Relaxed structures from a DFT study of P on Co's site at the basal ⟨a⟩ edge dislocation in Co (P63/mmc)

They can include metastable forms and reference structures, such as a clean host or a free molecule. Learned potentials proposed many of the starting structures, and made any amorphous part.

The defect in the dipole's cell (Co743P, net moment 1232.2 μB), relaxed in RPBE with the first 502 atoms held:
744
Lattice="39.1538 0 0 0.0682 24.4975 2.1788 0 0 8.7151" pbc="T T T"
Co 9.427 5.296 0.511
Co 12.111 5.293 0.528
Co 6.728 5.303 0.561
Co 14.832 5.261 0.603
Co 19.924 0.987 0.742
Co 17.309 1.12 0.718
Co 14.694 1.227 0.691
Co 6.795 1.272 0.68
Co 9.428 1.291 0.673
Co 12.07 1.279 0.676
Co 25.227 4.828 0.71
Co 22.678 4.904 0.705
Co 20.113 5.01 0.694
Co 17.511 5.135 0.667
Co 25.126 0.775 0.777
Co 22.529 0.862 0.76
Co 5.88 9.446 0.857
Co 10.704 9.447 0.927
Co 8.297 9.457 0.914
Co 13.114 9.45 0.887
Co 8.098 3.301 1.234
Co 10.758 3.294 1.22
Co 16.056 3.208 1.316
Co 13.414 3.287 1.257
Co 24.245 15.09 1.342
Co 23.881 2.838 1.432
Co 21.295 2.939 1.408
Co 18.688 3.068 1.37
Co 24.046 6.899 1.417
Co 21.556 6.989 1.432
Co 24.162 10.996 1.392
Co 21.711 11.099 1.433
Co 21.816 15.221 1.413
Co 19.091 7.109 1.463
Co 16.668 7.256 1.538
Co 19.27 11.233 1.478
Co 16.831 11.371 1.524
Co 19.377 15.364 1.459
Co 2.073 15.455 1.482
Co 4.541 15.55 1.504
Co 16.923 15.485 1.489
Co 7.018 15.61 1.521
Co 9.498 15.634 1.53
Co 11.977 15.621 1.527
Co 14.454 15.571 1.511
Co 7.053 11.51 1.598
Co 9.497 11.519 1.625
Co 11.937 11.513 1.614
Co 14.385 11.471 1.573
Co 7.105 7.394 1.748
Co 14.284 7.38 1.679
Co 9.499 7.357 1.81
Co 11.901 7.366 1.789
Co 29.078 17.145 2.542
Co 26.68 17.123 2.584
Co 31.478 17.118 2.581
Co 8.084 5.301 2.708
Co 10.768 5.293 2.689
Co 13.466 5.29 2.739
Co 26.629 12.991 2.748
Co 24.3 17.139 2.715
Co 33.857 17.119 2.71
Co 16.184 5.202 2.819
Co 24.104 8.946 2.848
Co 24.179 13.047 2.793
Co 21.736 13.16 2.842
Co 21.909 17.282 2.842
Co 36.248 17.255 2.838
Co 23.828 0.813 2.948
Co 21.228 0.921 2.93
Co 18.617 1.054 2.909
Co 5.487 1.244 2.867
Co 16.001 1.18 2.883
Co 8.109 1.286 2.854
Co 10.75 1.288 2.852
Co 13.384 1.26 2.861
Co 23.953 4.862 2.887
Co 21.398 4.954 2.88
Co 18.818 5.07 2.862
Co 21.639 9.041 2.872
Co 19.189 9.169 2.905
Co 19.297 13.301 2.887
Co 16.854 13.429 2.932
Co 19.474 17.422 2.902
Co 38.682 17.392 2.898
Co 2 17.507 2.923
Co 17 17.535 2.927
Co 4.494 17.596 2.936
Co 14.507 17.618 2.94
Co 6.996 17.656 2.944
Co 9.501 17.681 2.947
Co 12.005 17.668 2.946
Co 1.774 21.559 2.94
Co 17.234 21.588 2.938
Co 4.356 21.657 2.92
Co 6.929 21.723 2.91
Co 12.077 21.736 2.91
Co 14.652 21.68 2.919
Co 9.502 21.751 2.907
Co 26.424 0.747 2.964
Co 16.754 9.315 2.956
Co 14.325 9.43 3.032
Co 4.591 13.5 2.958
Co 14.402 13.522 2.971
Co 7.047 13.562 2.987
Co 9.499 13.581 2.998
Co 11.949 13.57 2.994
Co 22.46 21.324 3.022
Co 35.703 21.3 3.024
Co 38.328 21.434 2.974
Co 19.834 21.465 2.972
Co 9.501 9.449 3.107
Co 7.091 9.462 3.068
Co 11.908 9.45 3.091
Co 25.101 21.222 3.082
Co 27.752 21.205 3.129
Co 30.413 21.201 3.13
Co 33.064 21.208 3.083
Co 6.774 3.299 3.437
Co 9.428 3.297 3.399
Co 12.088 3.293 3.412
Co 27.871 15.05 3.433
Co 17.375 3.14 3.523
Co 14.736 3.26 3.465
Co 25.459 15.054 3.483
Co 25.169 2.801 3.617
Co 22.59 2.884 3.6
Co 19.995 3.001 3.57
Co 22.799 6.94 3.602
Co 20.319 7.046 3.622
Co 22.936 11.042 3.591
Co 25.389 10.961 3.555
Co 20.49 11.164 3.634
Co 23.031 15.149 3.56
Co 20.598 15.294 3.617
Co 3.142 19.59 3.646
Co 15.861 19.616 3.647
Co 5.689 19.667 3.643
Co 8.231 19.712 3.642
Co 10.772 19.718 3.642
Co 13.314 19.685 3.644
Co 21.213 23.411 3.63
Co 18.601 23.545 3.607
Co 3.012 23.633 3.595
Co 5.606 23.722 3.579
Co 13.402 23.739 3.573
Co 15.998 23.662 3.589
Co 8.2 23.768 3.565
Co 10.802 23.773 3.561
Co 17.873 7.18 3.671
Co 18.051 11.304 3.68
Co 15.61 11.429 3.727
Co 18.152 15.428 3.654
Co 3.305 15.506 3.672
Co 15.69 15.533 3.68
Co 5.779 15.585 3.692
Co 8.258 15.627 3.706
Co 10.738 15.632 3.709
Co 13.216 15.601 3.699
Co 34.491 19.244 3.732
Co 23.664 19.266 3.73
Co 21.01 19.397 3.677
Co 37.147 19.369 3.677
Co 0.583 19.487 3.654
Co 18.421 19.517 3.656
Co 26.449 23.228 3.676
Co 29.087 23.209 3.681
Co 23.829 23.294 3.657
Co 15.473 7.331 3.782
Co 5.828 11.487 3.755
Co 8.277 11.519 3.794
Co 10.717 11.517 3.803
Co 13.16 11.499 3.775
Co 26.388 19.205 3.81
Co 29.078 19.205 3.846
Co 31.767 19.197 3.812
Co 13.095 7.382 3.925
Co 8.299 7.373 3.97
Co 10.701 7.354 3.988
Co 27.876 17.14 4.731
Co 30.28 17.137 4.73
Co 25.489 17.111 4.819
Co 32.668 17.101 4.815
Co 6.728 5.302 4.919
Co 9.427 5.296 4.868
Co 12.111 5.294 4.886
Co 25.404 13.011 4.948
Co 14.694 1.227 5.049
Co 6.795 1.272 5.037
Co 9.428 1.291 5.031
Co 12.07 1.279 5.034
Co 17.511 5.135 5.024
Co 14.831 5.261 4.96
Co 25.342 8.911 5.017
Co 22.87 8.989 5.038
Co 22.956 13.097 4.997
Co 20.517 13.23 5.044
Co 23.109 17.205 4.966
Co 35.048 17.182 4.961
Co 25.126 0.775 5.135
Co 22.529 0.862 5.118
Co 19.924 0.987 5.099
Co 17.309 1.12 5.075
Co 25.227 4.828 5.067
Co 22.678 4.904 5.063
Co 20.113 5.01 5.052
Co 20.412 9.102 5.065
Co 17.97 9.241 5.106
Co 18.077 13.368 5.088
Co 15.628 13.481 5.131
Co 37.459 17.326 5.054
Co 20.697 17.355 5.057
Co 0.76 17.452 5.092
Co 18.241 17.482 5.096
Co 3.245 17.555 5.109
Co 5.744 17.63 5.119
Co 13.257 17.647 5.123
Co 15.755 17.58 5.113
Co 8.248 17.673 5.125
Co 10.753 17.679 5.126
Co 0.477 21.499 5.134
Co 18.531 21.53 5.132
Co 3.067 21.612 5.108
Co 15.941 21.639 5.106
Co 5.642 21.695 5.093
Co 8.215 21.742 5.087
Co 10.789 21.749 5.087
Co 13.364 21.713 5.092
Co 5.88 9.446 5.214
Co 15.539 9.382 5.171
Co 13.114 9.45 5.245
Co 5.819 13.536 5.153
Co 8.274 13.576 5.174
Co 10.724 13.579 5.176
Co 13.175 13.552 5.164
Co 34.384 21.243 5.232
Co 23.78 21.263 5.231
Co 21.144 21.395 5.174
Co 37.018 21.367 5.176
Co 10.704 9.447 5.285
Co 8.297 9.457 5.272
Co 26.425 21.207 5.288
Co 29.083 21.204 5.315
Co 31.741 21.198 5.289
Co 8.099 3.301 5.591
Co 10.759 3.294 5.577
Co 13.414 3.287 5.615
Co 26.667 15.046 5.632
Co 29.075 15.052 5.604
Co 18.688 3.068 5.727
Co 16.056 3.208 5.674
Co 24.162 10.996 5.749
Co 24.245 15.089 5.7
Co 6.902 23.75 5.75
Co 9.5 23.775 5.739
Co 12.103 23.761 5.744
Co 23.881 2.838 5.789
Co 21.295 2.939 5.766
Co 24.046 6.899 5.774
Co 21.556 6.989 5.789
Co 19.091 7.109 5.82
Co 21.711 11.099 5.791
Co 19.27 11.233 5.835
Co 21.816 15.221 5.771
Co 19.377 15.364 5.816
Co 2.073 15.455 5.839
Co 16.923 15.485 5.847
Co 38.447 19.429 5.842
Co 1.865 19.542 5.828
Co 19.71 19.459 5.843
Co 4.416 19.633 5.823
Co 17.138 19.57 5.829
Co 6.96 19.694 5.821
Co 9.501 19.72 5.82
Co 12.043 19.706 5.822
Co 14.587 19.655 5.824
Co 22.522 23.348 5.822
Co 25.137 23.254 5.847
Co 19.906 23.478 5.797
Co 17.298 23.608 5.777
Co 4.309 23.683 5.766
Co 14.7 23.706 5.76
Co 16.668 7.256 5.895
Co 16.831 11.371 5.882
Co 14.385 11.471 5.93
Co 4.541 15.55 5.861
Co 7.018 15.61 5.879
Co 9.498 15.634 5.888
Co 11.977 15.621 5.884
Co 14.454 15.571 5.869
Co 22.325 19.331 5.877
Co 35.831 19.305 5.878
Co 27.766 23.214 5.859
Co 14.284 7.38 6.036
Co 7.053 11.51 5.956
Co 9.497 11.519 5.982
Co 11.937 11.513 5.972
Co 25.026 19.218 5.951
Co 27.737 19.205 6.015
Co 30.42 19.202 6.016
Co 33.129 19.204 5.953
Co 7.105 7.393 6.106
Co 11.901 7.366 6.147
Co 9.498 7.357 6.167
Co 26.68 17.123 6.941
Co 29.078 17.146 6.9
Co 31.477 17.117 6.939
Co 10.768 5.293 7.047
Co 8.084 5.301 7.065
Co 13.467 5.29 7.097
Co 26.629 12.991 7.106
Co 24.3 17.137 7.073
Co 33.857 17.12 7.067
Co 5.487 1.244 7.225
Co 16.001 1.18 7.24
Co 8.109 1.286 7.211
Co 10.75 1.288 7.21
Co 13.385 1.26 7.218
Co 23.953 4.862 7.244
Co 21.398 4.954 7.237
Co 18.818 5.07 7.22
Co 16.184 5.202 7.176
Co 24.104 8.946 7.205
Co 21.639 9.041 7.229
Co 24.179 13.047 7.151
Co 21.736 13.16 7.199
Co 19.297 13.3 7.245
Co 21.909 17.282 7.2
Co 36.248 17.255 7.195
Co 26.424 0.747 7.322
Co 23.828 0.813 7.305
Co 21.228 0.921 7.288
Co 18.617 1.054 7.266
Co 19.189 9.169 7.262
Co 16.754 9.314 7.314
Co 16.854 13.429 7.289
Co 4.591 13.5 7.315
Co 14.402 13.522 7.328
Co 7.047 13.562 7.345
Co 19.474 17.422 7.259
Co 38.682 17.392 7.256
Co 2 17.507 7.28
Co 17.001 17.535 7.285
Co 4.494 17.596 7.293
Co 14.507 17.618 7.297
Co 6.996 17.656 7.302
Co 9.501 17.681 7.305
Co 12.005 17.668 7.304
Co 38.328 21.434 7.332
Co 19.834 21.465 7.33
Co 1.774 21.558 7.298
Co 17.234 21.588 7.296
Co 4.356 21.658 7.278
Co 6.929 21.723 7.268
Co 12.077 21.736 7.267
Co 14.652 21.68 7.276
Co 9.502 21.751 7.265
Co 14.325 9.43 7.389
Co 7.091 9.461 7.426
Co 11.908 9.45 7.449
Co 9.499 13.581 7.356
Co 11.949 13.57 7.351
Co 25.101 21.222 7.439
Co 33.064 21.208 7.441
Co 22.461 21.324 7.38
Co 35.703 21.3 7.382
Co 9.501 9.449 7.464
Co 27.753 21.205 7.486
Co 30.413 21.201 7.487
Co 6.773 3.299 7.794
Co 9.428 3.296 7.756
Co 12.088 3.293 7.769
Co 14.736 3.26 7.823
Co 25.459 15.055 7.841
Co 27.871 15.051 7.79
Co 19.995 3.001 7.927
Co 17.375 3.14 7.881
Co 22.936 11.042 7.948
Co 25.389 10.961 7.912
Co 23.031 15.149 7.917
Co 5.605 23.722 7.937
Co 13.402 23.739 7.93
Co 15.998 23.662 7.947
Co 8.2 23.768 7.922
Co 10.802 23.773 7.919
Co 25.169 2.801 7.975
Co 22.59 2.884 7.958
Co 22.799 6.94 7.959
Co 20.319 7.046 7.98
Co 17.873 7.18 8.028
Co 20.49 11.164 7.992
Co 18.051 11.304 8.037
Co 20.598 15.294 7.975
Co 18.152 15.428 8.011
Co 3.305 15.506 8.03
Co 15.69 15.532 8.037
Co 5.779 15.585 8.049
Co 21.01 19.397 8.035
Co 37.147 19.368 8.035
Co 0.583 19.487 8.012
Co 18.421 19.517 8.013
Co 3.142 19.59 8.003
Co 15.861 19.616 8.005
Co 5.689 19.667 8
Co 8.231 19.712 7.999
Co 10.772 19.718 8
Co 13.314 19.685 8.001
Co 26.449 23.228 8.033
Co 29.087 23.209 8.039
Co 23.829 23.294 8.014
Co 21.214 23.411 7.987
Co 18.601 23.545 7.965
Co 3.012 23.633 7.953
Co 15.473 7.33 8.139
Co 15.61 11.429 8.085
Co 5.828 11.487 8.112
Co 13.16 11.5 8.132
Co 8.258 15.627 8.063
Co 10.738 15.632 8.067
Co 13.216 15.601 8.056
Co 34.491 19.245 8.09
Co 23.664 19.265 8.088
Co 8.276 11.519 8.152
Co 10.717 11.517 8.16
Co 26.389 19.205 8.168
Co 29.079 19.205 8.204
Co 31.768 19.196 8.169
Co 8.298 7.372 8.327
Co 10.701 7.354 8.346
Co 13.095 7.382 8.282
Co 27.876 17.14 9.089
Co 30.281 17.137 9.088
Co 25.489 17.112 9.176
Co 32.668 17.101 9.172
Co 25.404 13.012 9.306
Co 23.109 17.205 9.323
Co 35.048 17.182 9.318
Co 25.342 8.911 9.374
Co 22.87 8.989 9.395
Co 20.412 9.102 9.423
Co 22.956 13.097 9.354
Co 20.517 13.23 9.401
Co 18.077 13.368 9.446
Co 37.459 17.326 9.411
Co 20.697 17.355 9.415
Co 0.76 17.452 9.449
Co 5.642 21.695 9.45
Co 8.215 21.742 9.444
Co 10.789 21.749 9.444
Co 13.364 21.713 9.449
Co 17.97 9.241 9.464
Co 15.539 9.382 9.529
Co 5.819 13.536 9.511
Co 15.628 13.481 9.489
Co 8.274 13.576 9.531
Co 10.724 13.579 9.534
Co 13.175 13.551 9.521
Co 18.241 17.482 9.453
Co 3.245 17.555 9.466
Co 5.744 17.63 9.477
Co 13.257 17.647 9.48
Co 15.755 17.58 9.471
Co 8.248 17.673 9.482
Co 10.753 17.679 9.484
Co 21.144 21.395 9.532
Co 37.018 21.367 9.533
Co 0.477 21.499 9.492
Co 18.531 21.53 9.49
Co 3.066 21.612 9.465
Co 15.941 21.639 9.463
Co 26.425 21.207 9.645
Co 31.741 21.198 9.647
Co 34.384 21.243 9.589
Co 23.78 21.263 9.588
Co 29.083 21.204 9.672
Co 26.667 15.047 9.99
Co 29.075 15.052 9.961
Co 17.298 23.608 10.134
Co 4.309 23.683 10.124
Co 6.902 23.75 10.108
Co 14.7 23.706 10.117
Co 9.5 23.776 10.097
Co 12.103 23.761 10.102
Co 22.325 19.33 10.234
Co 35.831 19.305 10.236
Co 38.447 19.429 10.2
Co 1.865 19.542 10.185
Co 19.71 19.459 10.2
Co 4.416 19.632 10.18
Co 17.138 19.57 10.187
Co 6.96 19.694 10.178
Co 9.501 19.72 10.178
Co 12.043 19.706 10.179
Co 14.587 19.655 10.181
Co 27.766 23.214 10.216
Co 22.522 23.348 10.18
Co 25.137 23.254 10.204
Co 19.906 23.478 10.154
Co 25.026 19.219 10.308
Co 33.129 19.204 10.31
Co 27.738 19.205 10.373
Co 30.42 19.201 10.373
Co 4.012 5.226 0.641
Co 38.114 0.958 0.745
Co 1.569 1.085 0.725
Co 4.181 1.202 0.7
Co 27.77 4.786 0.712
Co 30.31 4.782 0.712
Co 32.843 4.811 0.716
Co 35.399 4.878 0.7
Co 37.963 4.978 0.707
Co 1.381 5.101 0.684
Co 27.724 0.731 0.791
Co 30.327 0.726 0.791
Co 32.925 0.764 0.778
Co 35.516 0.838 0.762
Co 2.816 3.167 1.344
Co 5.452 3.278 1.287
Co 29.033 2.749 1.446
Co 26.457 2.774 1.443
Co 31.608 2.764 1.445
Co 34.185 2.829 1.437
Co 36.751 2.919 1.42
Co 0.197 3.031 1.39
Co 26.548 6.84 1.409
Co 29.054 6.818 1.405
Co 31.557 6.834 1.409
Co 34.06 6.886 1.404
Co 36.557 6.968 1.423
Co 39.032 7.077 1.45
Co 26.615 10.937 1.365
Co 29.065 10.919 1.356
Co 31.517 10.933 1.362
Co 33.976 10.972 1.387
Co 36.421 11.066 1.424
Co 36.335 15.194 1.407
Co 2.322 7.21 1.496
Co 38.871 11.202 1.464
Co 2.159 11.333 1.507
Co 38.774 15.331 1.452
Co 4.724 7.351 1.608
Co 4.602 11.448 1.553
Co 29.07 12.981 2.729
Co 31.512 12.983 2.746
Co 2.686 5.163 2.846
Co 5.365 5.279 2.782
Co 26.58 8.886 2.831
Co 29.059 8.865 2.824
Co 31.538 8.879 2.832
Co 34.017 8.93 2.841
Co 33.962 13.029 2.788
Co 36.408 13.133 2.834
Co 34.219 0.796 2.948
Co 36.815 0.895 2.933
Co 0.264 1.02 2.915
Co 2.875 1.147 2.892
Co 26.499 4.803 2.89
Co 29.041 4.779 2.891
Co 31.583 4.796 2.893
Co 34.125 4.85 2.885
Co 36.673 4.933 2.883
Co 0.084 5.042 2.876
Co 36.487 9.018 2.862
Co 38.945 9.134 2.895
Co 2.233 9.27 2.934
Co 38.848 13.268 2.879
Co 2.139 13.396 2.918
Co 29.026 0.724 2.973
Co 31.627 0.739 2.966
Co 4.665 9.402 2.998
Co 30.278 15.047 3.431
Co 1.503 3.1 3.547
Co 4.133 3.231 3.495
Co 27.841 10.923 3.537
Co 30.29 10.92 3.535
Co 32.691 15.041 3.48
Co 27.744 2.756 3.624
Co 30.32 2.753 3.625
Co 32.894 2.791 3.621
Co 35.466 2.862 3.61
Co 38.05 2.972 3.585
Co 27.801 6.824 3.587
Co 30.308 6.822 3.586
Co 25.296 6.865 3.591
Co 32.824 6.856 3.586
Co 35.308 6.923 3.598
Co 37.782 7.02 3.615
Co 1.102 7.141 3.648
Co 32.745 10.948 3.551
Co 35.2 11.023 3.585
Co 37.649 11.133 3.624
Co 35.12 15.124 3.554
Co 37.553 15.264 3.611
Co 0.845 15.396 3.647
Co 36.955 23.383 3.635
Co 0.41 23.512 3.613
Co 3.527 7.281 3.723
Co 0.939 11.266 3.663
Co 3.38 11.395 3.708
Co 31.726 23.22 3.677
Co 34.343 23.275 3.66
Co 5.914 7.395 3.862
Co 27.85 12.982 4.913
Co 30.29 12.979 4.912
Co 32.737 12.996 4.945
Co 1.379 5.102 5.042
Co 4.011 5.226 4.999
Co 27.82 8.87 5.005
Co 30.297 8.867 5.003
Co 32.777 8.899 5.013
Co 35.253 8.979 5.021
Co 35.186 13.073 4.991
Co 37.627 13.198 5.036
Co 27.725 0.731 5.149
Co 30.327 0.728 5.15
Co 32.925 0.765 5.136
Co 35.515 0.844 5.121
Co 38.115 0.958 5.103
Co 1.569 1.086 5.083
Co 4.181 1.202 5.058
Co 27.771 4.787 5.071
Co 30.311 4.783 5.07
Co 32.853 4.822 5.066
Co 35.398 4.879 5.053
Co 37.953 4.989 5.057
Co 37.718 9.07 5.054
Co 1.014 9.2 5.09
Co 3.449 9.339 5.142
Co 0.915 13.332 5.077
Co 3.364 13.452 5.117
Co 5.452 3.277 5.644
Co 31.483 15.038 5.63
Co 0.198 3.036 5.746
Co 2.815 3.168 5.702
Co 26.615 10.937 5.722
Co 29.065 10.918 5.714
Co 31.515 10.928 5.718
Co 33.97 10.972 5.749
Co 33.904 15.071 5.694
Co 29.032 2.75 5.805
Co 26.457 2.774 5.801
Co 31.605 2.768 5.801
Co 34.175 2.833 5.799
Co 36.76 2.92 5.779
Co 26.547 6.84 5.767
Co 29.054 6.818 5.767
Co 31.557 6.834 5.764
Co 34.066 6.887 5.767
Co 36.543 6.968 5.785
Co 39.031 7.077 5.806
Co 36.429 11.068 5.785
Co 38.874 11.197 5.821
Co 36.335 15.193 5.764
Co 38.774 15.331 5.81
Co 33.037 23.24 5.85
Co 35.649 23.325 5.826
Co 38.26 23.446 5.802
Co 1.713 23.574 5.783
Co 2.321 7.21 5.857
Co 2.16 11.332 5.865
Co 4.603 11.448 5.91
Co 30.409 23.21 5.859
Co 4.724 7.352 5.966
Co 5.365 5.279 7.139
Co 29.07 12.98 7.086
Co 31.512 12.98 7.103
Co 33.962 13.032 7.146
Co 2.874 1.148 7.249
Co 26.499 4.803 7.248
Co 31.585 4.799 7.246
Co 36.67 4.921 7.242
Co 0.084 5.044 7.23
Co 2.682 5.164 7.205
Co 26.581 8.886 7.188
Co 29.061 8.863 7.182
Co 31.539 8.878 7.186
Co 34.025 8.938 7.204
Co 36.484 9.033 7.221
Co 38.943 9.132 7.25
Co 36.408 13.136 7.193
Co 38.848 13.265 7.236
Co 29.026 0.725 7.33
Co 31.628 0.742 7.323
Co 34.219 0.794 7.307
Co 36.815 0.892 7.29
Co 0.263 1.022 7.272
Co 29.044 4.781 7.25
Co 34.136 4.85 7.25
Co 2.231 9.268 7.293
Co 2.138 13.396 7.276
Co 4.664 9.402 7.355
Co 30.278 15.047 7.789
Co 32.691 15.041 7.838
Co 38.048 2.977 7.938
Co 1.501 3.1 7.905
Co 4.132 3.231 7.852
Co 27.802 6.824 7.944
Co 30.323 6.822 7.944
Co 25.297 6.865 7.949
Co 27.841 10.923 7.894
Co 30.291 10.919 7.893
Co 32.745 10.941 7.905
Co 35.198 11.034 7.942
Co 35.119 15.128 7.912
Co 27.745 2.756 7.982
Co 30.322 2.754 7.982
Co 32.897 2.8 7.972
Co 35.467 2.854 7.964
Co 32.821 6.858 7.953
P 35.311 6.921 7.954
Co 37.779 7.02 7.978
Co 1.087 7.142 8.005
Co 37.649 11.129 7.977
Co 0.938 11.264 8.021
Co 37.553 15.264 7.969
Co 0.845 15.396 8.004
Co 31.726 23.22 8.035
Co 34.343 23.276 8.017
Co 36.955 23.383 7.991
Co 0.41 23.512 7.971
Co 3.525 7.282 8.08
Co 3.38 11.396 8.066
Co 5.912 7.396 8.219
Co 27.85 12.983 9.27
Co 30.29 12.98 9.269
Co 32.737 12.996 9.301
Co 35.187 13.078 9.349
Co 27.819 8.871 9.362
Co 30.296 8.869 9.362
Co 32.767 8.909 9.378
Co 35.253 8.978 9.38
Co 37.728 9.083 9.42
Co 1.016 9.202 9.449
Co 37.627 13.199 9.393
Co 0.916 13.334 9.434
Co 3.45 9.34 9.499
Co 3.364 13.452 9.475
Co 31.483 15.038 9.987
Co 33.904 15.071 10.052
Co 1.712 23.575 10.14
Co 30.409 23.21 10.216
Co 33.036 23.241 10.207
Co 35.649 23.322 10.183
Co 38.261 23.447 10.16
